Simulation summary

Within HSE06, Fe on La's site in hexagonal La2O3 [P-3m1] (charge +3, spin 2, about C1 symmetry, nucleus: La with 7 O at 2.32 to 2.79 Å, 3.44 Å from the atom with the most spin) (remark: hardly checked against measurements for such a metal; this charge is never the stable one; a lower, rearranged state exists; the isotropic part lacks core polarization) is found to have an isotropic hyperfine constant a_iso of ¹³⁹La of 10.9 MHz and a ¹³⁹La dipolar hyperfine term A_dip (A∥ = A_iso + 2A_dip) of 1.78 MHz.